First-principles data

Task: estimate the HSE06 hybrid DFT result for interstitial H near the interface of pseudomorphic In0.5Ga0.5As on InP(001) (7.0 Å into the InP from interface 1, bonded to 1 P at charge +1, bonded to 1 In at charge -1) (remark: one site in one model; one charge is only metastable; its depth differs with its charge; this method missed its lab check).
Answer: +1/0 CTL relative to the In₀.₅Ga₀.₅As VBM 1.15 eV, (+1/0) charge transition level below the CBM of In₀.₅Ga₀.₅As -0.64 eV, +1/0 CTL relative to the InP VBM 1.61 eV, (+1/0) charge transition level below the CBM of InP -0.29 eV, +1/-1 CTL relative to the In₀.₅Ga₀.₅As VBM 0.84 eV and (+1/-1) charge transition level below the CBM of In₀.₅Ga₀.₅As -0.32 eV

Task: estimate the HISS result for an O vacancy near the interface of Al2O3 on cation-terminated In0.5Ga0.5As(001) (0.1 Å into the In0.5Ga0.5As from interface 1, the upper cation-terminated (001) face of In0.5Ga0.5As against Al2O3) (remark: one site in one model; a metastable level in HSE06; the same calculation in HSE06 missed its lab check).
Answer: +2/+1 CTL relative to the In₀.₅Ga₀.₅As VBM 0.02 eV